Simulation summary

We ran r²SCAN+rVV10 on a (111) slab in vacuum with 5 cation layers cleaved from bulk cubic HfO₂ (space group P4̄3m) (at +1.5% biaxial strain, bare, held to its symmetry) (remark: not checked against measurements; keeps its phase only while its symmetry is held) and found that its mean bond distance from O to its 3 nearest-neighbor cations at the surface the polarization points away from is 2.23 Å, its average Bader charge of 3-fold cation-coordinated oxygen at the negatively polarized surface is -1.35 e, its mean bond distance from O to its 4 nearest-neighbor cations at the surface the polarization points away from is 2.19 Å and its average Bader charge of 4-fold cation-coordinated oxygen at the negatively polarized surface is -1.34 e.